[r²SCAN] orthorhombic SrSnO3 [Imma, no. 74]: effective mass of electrons = 0.33 m₀
[PBEsol] monoclinic ordered Mg0.5Zn0.25Hg0.25S0.25Se0.75 [Pm, no. 6], at p = 2 GPa: effective mass of electrons = 0.10 m₀
[optB88-vdW] monoclinic Al2Se3S2 [Cm, no. 8], -1% [010] uniaxial strain: effective mass of electrons = 0.61 m₀
[r2SCAN+rVV10] tetragonal Ca2CrO3Cl [P4/nmm, no. 129] (remark: doubtful): effective mass of electrons = 0.64 m₀
[TASK] Al2Te3 [Imm2] (remark: doubtful): effective mass of electrons = 0.35 m₀
[mBJ] monoclinic ordered Al0.5Ga0.5S [Cm, no. 8] (remark: doubtful): effective mass of electrons = 0.59 m₀
[GLLB-SC] monoclinic GeIBr2 [C2/m, no. 12] (remark: doubtful): effective mass of electrons = 1.32 m₀
[AM05] BaBiLiSSe2 [Cmcm]: effective mass of electrons = 0.28 m₀
[PBEsol] tetragonal SrZrO3 [I4/mcm, no. 140], at p = 3 GPa: effective mass of electrons = 0.70 m₀
[vdW-DF3-opt1] triclinic C27H20OSe2 [P-1, no. 2]: effective mass of electrons = 3.97 m₀
[HSE06] orthorhombic Rb2SiAsP [Ima2, no. 46], constrained to the K2SiAsP lattice: effective mass of electrons = 0.65 m₀
[r²SCAN] hexagonal MgWN2 [P63/mmc, no. 194], +2% biaxial strain in (0001), no Poisson relaxation (remark: doubtful: two programs disagree under PBEsol): effective mass of electrons = 0.46 m₀
[HSE06+D3(BJ)] monoclinic C7H13ClN2O5 [P21/c, no. 14]: effective mass of electrons = 3.30 m₀
[MS-PBEl] hexagonal WO3 [P6/mmm, no. 191], -1% (11-20) biaxial strain: effective mass of electrons = 0.26 m₀ [measured: unstrained WO3 (P21/c): electron mass = 0.9 m_e (298 K, approximate value)]
[LDA] monoclinic Se2S [P21, no. 4], at p = 8 GPa: effective mass of electrons = 0.37 m₀
[r²SCAN] tetragonal CsAuBr3 perovskite [I4/mmm, no. 139]: effective mass of electrons = 0.19 m₀